Calculated properties

bare Cu(111), reaction HfCpCl3 → Hf(C5H5)Cl2* + Cl* (HfCpCl3 = trichloro(cyclopentadienyl)hafnium) at a full inhibitor layer of acetylacetone (enol) (bound by Hacac → C5H7O2* + ½ H2; 2.7 per nm²), 1.48 nm² cell
functional: r2SCAN+rVV10
remark: the inhibitors move aside, over an unknown barrier
reacting Hf-Cl distance at the transition state: 3.29 Å
reacting Hf-Cu distance at the transition state: 2.63 Å
reacting Cl-Cu distance at the transition state: 2.46 Å

amorphous Ga-Zn oxide (Ga:Zn = 5:1), Ga atom (bonded to 4 O; 2.98 Å from the defect) at interstitial H (charge -1; as H on metal; nearest metals Ga at 1.5 Å, Ga at 1.8 Å, Ga at 3.0 Å, Ga at 3.1 Å and Ga at 3.2 Å)
functional: DFT-r2SCAN
remark: not checked against measurements; a learned potential made the glass; usually not the lowest form at this charge; without the cell's charged background, about 0.2 eV higher per unit of positive charge; with the core hole its sign may differ
initial-state Ga 1s binding-energy shift (relative to its element's mean in the defect-free film): -0.05 eV
initial-state Ga 1s binding-energy shift (relative to the same atom without the defect): -0.23 eV

amorphous Al2O3 with 7.2 F/nm², reaction Al(acac)2* + F* + Hacac(g) → Al(acac)3* + HF(g) at a top Al atom (originally bonded to 2 O and 2 F), 1.11 nm² cell
functional: rev-vdW-DF2//r2SCAN+rVV10
remark: not checked against measurements; a state may be metastable; crowded by its periodic images; one patch of a glass that a learned potential made; the surface is metastable, as it has a lower form
reaction energy of the ligand's uptake: 0.40 eV

aqueous-phase deprotonation step [ReO2(O2)(OH)(H2O)] → [ReO3(O2)]⁻ + H2O + H⁺, ligand, in any protonation state: peroxide
functional: LC-ωPBE-D3(BJ)/SMD//B3LYP-D4 with no outer waters and a literature proton hydration energy
remark: the same calculation in ωB97M-V/SMD missed its lab check; the method's mean absolute error on like measurements is 4.1 log units
pKa at 25 °C: -7.4

polar orthorhombic (Pca21) Hf0.5Zr0.5O2 with Ta on 6.25% of the cation sites and N on 3.12% of the anion sites, stress-free, one quasi-random Hf15Zr15Ta2O62N2 cell, single domain, axis 1 the long one and 3 along the polarization as counted from fluorite
functional: DFT-r2SCAN
remark: not checked against measurements
piezoelectric constant e33: -1.31 C/m²
piezoelectric constant e31: -2.10 C/m²
piezoelectric constant e32: -1.71 C/m²
piezoelectric constant e15: -0.38 C/m²
piezoelectric constant e24: 0.70 C/m²

hydroxylated monoclinic ZrO2(-111) facet bearing 4.5 bridging OH groups per square nanometer, reaction O-[C3H9Si]* + Hf(NMe2)4 → O-Hf(NMe2)3* + [C3H9Si]NMe2 (Hf(NMe2)4 = tetrakis(dimethylamido)hafnium) at a full inhibitor layer of (dimethylamino)trimethylsilane (bound by SiMe3(NMe2) + H* → SiC3H9* + C2H7N; 3.0 per nm²), 1.33 nm² cell, gas at 10 Pa
functional: transition-state theory on ωB97M-V//r2SCAN+rVV10
remark: not checked against measurements; from a constrained structure, not a true saddle; the final products' energy is unknown; with estimated vibrations
log10 of the net rate per site in s⁻¹, ignoring competing reactions (150 °C): -48.5
log10 of the net rate per site in s⁻¹, ignoring competing reactions (250 °C): -40.8
log10 of the net rate per site in s⁻¹, ignoring competing reactions (350 °C): -35.5

gas-phase TS for Al(CH3)3 + Si(OOH)(OSiH3)3 → Al(OOSi(OSiH3)3)(CH3)2 + CH4, singlet path; second reactant: a molecular model of a hydroperoxide; surface modeled: silica
functional: ωB97X-D3(BJ)
remark: another of the model's groups binds in the highest saddle, which may lie too low
magnitude of the imaginary frequency: 1144 cm-1
Al-O distance (additional bond between the two reactants): 1.90 Å
Al-O Mayer bond order (additional bond between the two reactants): 0.57
total Hirshfeld charge on the first reactant's atoms: 0.07 e

amorphous SiO2 with 4.1 OH per nm², reaction OH* + BuSH → SBu* + H2O (BuSH = butanethiol), 1.45 nm² cell
functional: rev-vdW-DF2//r2SCAN+rVV10
remark: not checked against measurements; one patch of a glass that a learned potential made; the slab has a lower form
reaction energy (from the separated reactants to the adsorbed products): 0.26 eV
reaction energy (from the separated reactants to the separated products): 0.31 eV
desorption energy of the gaseous product: 0.06 eV

TiSi2 (Cmcm), random distribution of Si on the Ti sublattice, 3.0 per 100 lattice sites, or 9% of the Ti sites
functional: r2SCAN on PBEsol geometries
remark: many defects may have changed form on relaxing
density of states at the Fermi level: 0.28 states/(eV atom)

beta-Ga2O3 (C2/m), interstitial Be, in the lowest form on its migration path
functional: DFT-r2SCAN
remark: not checked against measurements
lowest principal value of the elastic dipole (positive if it expands the crystal) (charge +2, Fermi level at the valence band top): -1.3 eV
middle principal value of the elastic dipole (positive if it expands the crystal) (charge +2, Fermi level at the valence band top): 2.8 eV
highest principal value of the elastic dipole (positive if it expands the crystal) (charge +2, Fermi level at the valence band top): 9.3 eV

gas-phase reaction Pt(MeCp)Me3 + NH3 → PtMe3(NH2) + MeCpH
functional: ωB97M(2)//PBE0-D3(BJ)
remark: not checked against measurements
reaction enthalpy at 298 K: 187.6 kJ/mol

amorphous mixed oxide of indium, gallium and zinc in the atomic proportions 1:3:6, O atom (bonded to 1 In and 2 Ga; to 1 In, 2 Ga and 1 Zn without the defect; 2.93 Å from the defect) at an O vacancy holding one H (charge -1; as H on metal; the missing O was bonded to 1 Ga and 3 Zn; nearest metals Zn at 1.4 Å, Zn at 1.4 Å, Zn at 1.6 Å, Zn at 3.4 Å and Zn at 3.4 Å)
functional: DFT-r2SCAN
remark: such values missed their lab check; a learned potential made the glass; metals trap two of the electrons, and in HSE06 such forms are almost never as stable as charge +1
quadrupole coupling C_Q of ¹⁷O: 3.78 MHz
field-gradient asymmetry η: 0.80

aqueous conversion of [La(H2PO4)(H2O)8]²⁺ (tricapped trigonal prismatic, singlet, ligand bound by 1 phosphoryl O, protonated at phosphoryl O ×2) to [La(H2PO4)(H2O)7]²⁺ (square antiprismatic, singlet, ligand bound by 1 phosphoryl O, protonated at phosphoryl O ×2), balanced by liquid water; ligand, in any protonation state: phosphate
functional: ωB97M-V/SMD//B3LYP-D4 with no outer waters
remark: not checked against measurements
standard Gibbs energy change at 25 °C: -1.2 kJ/mol

bulk Ir (Fm-3m), etch reaction Ir(s) + HCOOH(g) → Ir(HCOO)(g) + 0.5 H2(g)
functional: RPBE//r2SCAN+rVV10
remark: only r2SCAN+rVV10 has a lab check's verdict; another spin state is close in energy
overall reaction energy per atom removed: 6.01 eV

wurtzite AlN alloyed with B and Gd at 12.5% and 12.5% of the cation sites, respectively, stress-free, one quasi-random Al36B6Gd6N48 cell, single domain
functional: DFT (LDA)
remark: not checked against measurements
elastic constant C11: 282 GPa
elastic constant C12: 129 GPa
elastic constant C13: 124 GPa
elastic constant C33: 263 GPa
elastic constant C44: 80 GPa

Ta(C2H5)F4 adsorbed on Al-terminated Al3Ta(110)
functional: rev-vdW-DF2
remark: some starts fell apart, so it may be short-lived
net Bader charge on the adsorbate: -2.19 e
work function change on adsorption (one adsorbate per 1.4 nm²): 0.01 eV
highest harmonic wavenumber of the adsorbate: 2996 cm-1